Computed values

Calculations on a film of Ru4Si3 (001) on AlN (10-10) with r²SCAN+rVV10 with HSE06 band edges (remark: this method failed a lab check: a barrier's change between two metals on one substrate) yield a Φ_Bn of 2.70 eV and a Φ_Bp of 2.95 eV. Calculations on orthorhombic LaSBr (Pnma) (partner: Al(001)) with r²SCAN+rVV10 yield a W_ad on Al(001) (r²SCAN+rVV10) of 0.29 J/m², a W_ad/W_coh with Al(001) (r²SCAN+rVV10) of 0.12 and an excess energy per unit area of the interface with aluminum (001) at the r²SCAN+rVV10 level of 1.52 J/m². Calculations on Cmcm CaSO4(010) on P2/c ScTaO4(010) with r²SCAN+rVV10 with HSE06 band edges yield a valence-band offset (CaSO4 minus ScTaO4) of -0.624 eV and a conduction-band offset (CaSO4 minus ScTaO4) of 1.80 eV. Calculations on tetragonal CoNi3Si8 (P4/mmm) with r2SCAN meta-GGA yield a net magnetization of 0.00 μB per atom. Calculations on the NaCl (100)/CuScO2 (11-20) interface with r²SCAN+rVV10 yield a work of interfacial separation of 0.717 J/m², a shortest film–substrate distance of 2.48 Å and an interface dipole barrier of 0.119 eV. With r²SCAN+rVV10, we obtain for the Hf2Si (101)/MgGeN2 (100) interface a shortest film–substrate distance of 1.91 Å and an interface dipole barrier of -0.391 eV. With r²SCAN+rVV10, we obtain for the BeO (10-10)/YAlO3 (110) interface a work of interfacial separation of 1.90 J/m², a shortest film–substrate distance of 1.63 Å and an interface dipole barrier of 1.90 eV. With r²SCAN+rVV10, we obtain for I4/mmm MoSi2(101) on F-43m BeSe(110) a shortest film–substrate distance of 2.17 Å and an interface dipole barrier of 0.365 eV. With rev-vdW-DF2, we obtain for rhombohedral Mo3N2 (R-3c) a volume of 11.3 Å^3/atom. Calculations on the Al (111)/B6O (0001) interface, fit 2 with r²SCAN+rVV10 (remark: this method failed a lab check: work of separation) yield a work of interfacial separation of 2.49 J/m². Calculations on SiH/Sb2Te2Se bilayer with r²SCAN+rVV10 yield a binding energy per unit area of 8.76 meV Å⁻², an interlayer spacing of 2.89 Å and an interfacial dipole step ΔV of -0.0241 eV. Calculations on P63/mmc BN(0001) on I-42d CuBS2(103) with r²SCAN+rVV10 with HSE06 band edges yield a valence-band offset (BN minus CuBS2) of -1.51 eV and a conduction-band offset (BN minus CuBS2) of 1.27 eV. With r2SCAN meta-GGA, we obtain for monoclinic PdSn5O12 (P2/m) a net magnetization of 0.00 μB per atom. Calculations on Na(110) on La2SiO5(−101) (X1 oxyorthosilicate structure) with r²SCAN+rVV10 (remark: this method failed a lab check: a work of adhesion's change between two substrates) yield a work of separation (WoS) of 0.540 J/m², an adhesion work (no more than twice the surface energy of the metal) of 0.526 J/m² and a contact angle of 0 deg. Calculations on the RuO2 (100)/PtIn2 (111) interface, fit 3 with r²SCAN+rVV10 yield a work of interfacial separation of 1.24 J/m², a shortest film–substrate distance of 2.09 Å and a contact potential difference Φ(RuO2) − Φ(PtIn2) of 1.52 eV. Calculations on hexagonal Hf6NiAlSb (P-6) with r2SCAN meta-GGA yield a bulk modulus B of 131 GPa.